gas-phase addition Mo((CH3)3CN)2Cl2 + NH3 → Mo((CH3)3CNH)((CH3)3CN)(NH2)Cl2 | PW6B95-D3(BJ)//ωB97X-D3(BJ) (remark: not checked against measurements) | singlet TS enthalpy relative to isolated reactants (T = 298 K): 82.8 kJ/mol
reaction WO2Cl2(g) + Si2Cl6(g) → WO2(SiCl3)Cl(g) + SiCl4(g) | r2SCAN-D4//ωB97X-D3(BJ) (remark: not checked against measurements) | singlet TS enthalpy relative to isolated reactants (T = 298 K): 229.2 kJ/mol
vapor-phase conversion of GeH2(CH3)2 and Al(CH3)3 into GeH(CH3)3 and AlH(CH3)2 by exchange of ligands | PW6B95-D3(BJ)//ωB97X-D3(BJ) (remark: not checked against measurements) | singlet TS enthalpy relative to isolated reactants (T = 298 K): 84.9 kJ/mol
formation of Si(CH3)3 and NH3 from SiH(CH3)3 and NH2 via gas-phase abstraction | ωB97M-V//ωB97X-D3(BJ) (remark: this method missed its lab check on activation energies) | enthalpy of the doublet transition state relative to the separated reactants at 298 K: 18.6 kJ/mol
the gas-phase ligand exchange RuF5 + SiH3N(CH3)2 → Ru(N(CH3)2)F4 + SiH3F | PBE0-D3(BJ)//ωB97X-D3(BJ) (remark: not checked against measurements) | 298 K activation enthalpy along the spin-quartet route from the free reactants: -158.5 kJ/mol
PtCl2(CO)2 + HF → PtHCl2F(CO)2 (gas phase, oxidative addition) | r2SCAN-D4//ωB97X-D3(BJ) (remark: the same calculation in ωB97M-V missed its lab check on activation energies; a far lower saddle may exist) | singlet TS enthalpy relative to isolated reactants (T = 298 K): 264.9 kJ/mol
the gas-phase ligand exchange Si(CH2CH3)(CH3)3 + Zn(C2H5)2 → Si(CH2CH3)2(CH3)2 + Zn(C2H5)(CH3) | r2SCAN-D4//ωB97X-D3(BJ) (remark: not checked against measurements) | singlet TS enthalpy relative to isolated reactants (T = 298 K): 190.3 kJ/mol
homogeneous gas-phase protolytic reaction between Sn(CH3)2F2 and HF producing Sn(CH3)F3 and CH4 | ωB97M-V//ωB97X-D3(BJ) (remark: this method missed its lab check on activation energies) | singlet TS enthalpy relative to isolated reactants (T = 298 K): 93.0 kJ/mol
vapor-phase exchange reaction of MoI4 with SiH3N(CH3)2 yielding Mo(N(CH3)2)I3 and SiH3I | PW6B95-D3(BJ)//ωB97X-D3(BJ) (remark: not checked against measurements) | transition-state enthalpy relative to the separated reactants at 298 K for the triplet pathway: 18.4 kJ/mol
the gas-phase protolysis Ga(C2H5)(OH)2 + H2O → Ga(OH)3 + C2H6 | PW6B95-D3(BJ)//ωB97X-D3(BJ) (remark: the same calculation in ωB97M-V missed its lab check on activation energies) | singlet TS enthalpy relative to isolated reactants (T = 298 K): 71.3 kJ/mol
formation of Ta(CH3)3Cl and CH3Cl from Ta(CH3)3Cl2 and CH3 via gas-phase abstraction | ωB97M-V//ωB97X-D3(BJ) (remark: this method missed its lab check on activation energies; strong spin-orbit coupling is left out) | enthalpy of the doublet transition state relative to the separated reactants at 298 K: 85.9 kJ/mol
gas-phase addition pathway from RuOF4 + HBr to Ru(OH)BrF4 | r2SCAN-D4//ωB97X-D3(BJ) (remark: not checked against measurements; spin-contaminated; a far lower saddle may exist) | singlet TS enthalpy relative to isolated reactants (T = 298 K): 82.8 kJ/mol
the gas-phase protolysis GeH3F + HF → GeH2F2 + H2 | PBE0-D3(BJ)//ωB97X-D3(BJ) (remark: the same calculation in ωB97M-V missed its lab check on activation energies) | singlet TS enthalpy relative to isolated reactants (T = 298 K): 118.1 kJ/mol
gas-phase oxidative addition of H2O to Rh(Me-amd)(CO)2 to give RhH(Me-amd)(OH)(CO)2, Me-amd: N,N'-dimethylacetamidinate | ωB97M-V//ωB97X-D3(BJ) (remark: this method missed its lab check on activation energies) | singlet TS enthalpy relative to isolated reactants (T = 298 K): 176.7 kJ/mol
homogeneous gas-phase protolytic reaction between NbCl4F and HF producing NbCl3F2 and HCl | r2SCAN-D4//ωB97X-D3(BJ) (remark: the same calculation in ωB97M-V missed its lab check on activation energies) | singlet TS enthalpy relative to isolated reactants (T = 298 K): -14.7 kJ/mol
gas-phase protolysis Ti(N(CH3)2)4 + (CH3)3CNH2 → Ti((CH3)3CNH)(N(CH3)2)3 + HN(CH3)2 | r2SCAN-D4//ωB97X-D3(BJ) (remark: the same calculation in ωB97M-V missed its lab check on activation energies) | singlet TS enthalpy relative to isolated reactants (T = 298 K): 42.1 kJ/mol
homogeneous gas-phase protolytic reaction between SiHClF2 and HF producing SiHF3 and HCl | CCSD(T)//ωB97X-D3(BJ) (remark: the same calculation in ωB97M-V missed its lab check on activation energies) | singlet TS enthalpy relative to isolated reactants (T = 298 K): 107.1 kJ/mol
homogeneous gas-phase protolytic reaction between Zn(C2H5)(OH) and H2O producing Zn(OH)2 and C2H6 | r2SCAN-D4//ωB97X-D3(BJ) (remark: the same calculation in ωB97M-V missed its lab check on activation energies) | singlet TS enthalpy relative to isolated reactants (T = 298 K): 69.4 kJ/mol
formation of SiH2I and SiCl3I from SiH2I2 and SiCl3 via gas-phase abstraction | PBE0-D3(BJ)//ωB97X-D3(BJ) (remark: the same calculation in ωB97M-V missed its lab check on activation energies; the saddle lies below the separated products) | enthalpy of the doublet transition state relative to the separated reactants at 298 K: -0.9 kJ/mol
gas-phase abstraction reaction between Cu(Me-amd) and NH2 producing Cu(CH3NC(CH3)NCH2) plus NH3, Me-amd: N,N'-dimethylacetamidinate | PW6B95-D3(BJ)//ωB97X-D3(BJ) (remark: the same calculation in ωB97M-V missed its lab check on activation energies; the saddle lies below the separated products) | enthalpy of the doublet transition state relative to the separated reactants at 298 K: -130.9 kJ/mol
gas-phase oxidative addition Rh(hfac)(CO) + N2H4 → Rh(hfac)(NH2)2(CO), hfac: hexafluoroacetylacetonate | PW6B95-D3(BJ)//ωB97X-D3(BJ) (remark: the same calculation in ωB97M-V missed its lab check on activation energies; spin-contaminated) | singlet TS enthalpy relative to isolated reactants (T = 298 K): 24.3 kJ/mol
the gas-phase protolysis Al(CH3)2Cl + CH3C(O)OH → Al(CH3C(O)O)(CH3)2 + HCl | PW6B95-D3(BJ)//ωB97X-D3(BJ) (remark: the same calculation in ωB97M-V missed its lab check on activation energies) | singlet TS enthalpy relative to isolated reactants (T = 298 K): -21.6 kJ/mol
Pt(CH3)2(CO)2 + SiCl2 → Pt(SiCl2CH3)(CH3)(CO)2 (insertion, gas phase) | ωB97M-V//ωB97X-D3(BJ) (remark: this method missed its lab check on activation energies) | singlet TS enthalpy relative to isolated reactants (T = 298 K): -6.3 kJ/mol
the gas-phase protolysis SiClF2CH3 + HF → SiClF3 + CH4 | r2SCAN-D4//ωB97X-D3(BJ) (remark: the same calculation in ωB97M-V missed its lab check on activation energies) | singlet TS enthalpy relative to isolated reactants (T = 298 K): 128.0 kJ/mol